When Si–O bond cleavage in SiF3-OSiH3 (a cluster model of SiO2) by H3PO4 in aqueous solution (4 further explicit waters, etchant at 1 mol/L, associative path) is calculated with ωB97M-V/C-PCM//B3LYP-D4 (remark: this method missed its lab check; the change with temperature is unreliable), the log10 of the Eyring rate per bond in s⁻¹ (80 °C, 1 mol/L of etchant) is 3.8 and the log10 of the Eyring rate per bond in s⁻¹ (160 °C, 1 mol/L of etchant) is 3.5.
When a Ga atom (bonded to 4 O at 1.81 to 1.91 Å) in a-In–Ga–Zn–O with cation ratio In:Ga:Zn = 2:1:1 (defect-free, quenched sample 8) is calculated with HSE06 on r2SCAN geometries (remark: such values missed their lab check; a learned potential made the glass), the quadrupole coupling C_Q of ⁷¹Ga is -18.4 MHz.
When a C atom (in C3NiO3; bonded to O and Ni; one of 3 alike) of the adsorbed product of the step Ni(CO)4 → Ni(CO)3* + CO on β-Si3N4(0001) slab terminated by 6.0 NH2 and 6.0 NH per square nanometer of surface (coverage 0.67 per nm²) is calculated with HSE06 ΔSCF on r2SCAN+rVV10 geometries (remark: not checked against measurements; the product may have lower forms; less sure, as electrons probably drifted into a level that the hole pulls down), the core-level C 1s binding-energy shift (relative to C bonded to O and Ni in gaseous Ni(CO)4) is -2.75 eV.
We ran ωB97M-V/SMD//B3LYP-D4 on the first intermediate in the aqueous cleavage of the Si-O bond of SiF3-OTi(OH)3 (a cluster model of a silicate of Ti) by F⁻ (3 further explicit waters, etchant at 1 mol/L, associative path; at this point: adduct) and found that its Si-O Wiberg bond order (bond to the leaving group) is 0.72, its intrinsic atomic orbital charge on the central Si is 2.04 e and its intrinsic atomic orbital charge on the leaving O is -0.91 e.
We ran ωB97X-D3(BJ) on the homogeneous gas reaction in which Ir(CH2CHCH2)(CO)3 oxidatively adds CH3CH2I to afford Ir(CH2CHCH2)(C2H5)I(CO)3 and found that its reaction entropy at 298 K and 1 bar is -169.5 J/(mol K) and its zero-point contribution to the reaction enthalpy is 4.7 kJ/mol.
When the phosphorus-sulfur pair (P_Si–S_O) in alpha-quartz SiO2 (in its lowest form at each charge) is calculated with HSE (remark: not checked against measurements), the transition level above the valence band top at a hydrostatic volume change of -1.5% (+1/-1) is 5.623 eV, the transition level above the valence band top at a hydrostatic volume change of +1.5% (+1/-1) is 5.541 eV, the transition level above the valence band top at -2% biaxial strain in the (001) plane (+1/-1) is 5.655 eV, the transition level above the valence band top at -1% strain under uniaxial stress along [100] in the most favourable orientation (+1/-1) is 5.608 eV and the transition level above the valence band top at +1% strain under uniaxial stress along [100] in the most favourable orientation (+1/-1) is 5.549 eV.
When an H-occupied O vacancy in amorphous Sn-Zn oxide with Sn:Zn = 2:1 (charge -1, with H bonded to Sn at 1.75 Å, Sn at 2.33 Å, and 2.44 Å from the nearest O) is calculated with r²SCAN (remark: a learned potential made the glass; this method's wavenumbers just missed their lab check), the highest harmonic wavenumber of H is 1633 cm-1 and the Bader charge of H is -0.44 e.
We ran ωB97M-V//r2SCAN+rVV10 on the ligand transfer F* + SOCl2 → Cl* + SOFCl, which hands Cl to a top In atom (originally bonded to 3 O and 3 F) on bixbyite-structure In2O3(111) fluorinated to 3.4 F per nm² (1.78 nm² cell) (remark: not checked against measurements; the reagent may bind far more strongly at the surface's O) and found that its adsorption energy before reaction (negative if bound) is -0.98 eV.